Computed values

DFT-r2SCAN run on low-density non-crystalline InGaZnO4 (mass density 5.53 g/cm³), H atom (neighbours In at 1.78 Å (which has 3 O); nearest O at 2.73 and 2.77 Å) at an O vacancy with one H 2.6 Å away (charge 0; as H on metal; the missing O was bonded to 4 In; the metals nearest to the vacant site are In at 2.1 Å, In at 2.2 Å, In at 2.6 Å, In at 2.7 Å and Ga at 3.6 Å) (remark: a learned potential made the glass; this form is never the stable one in HSE06) finished: integrated s spin density within the atom's PAW sphere = 0.018 electrons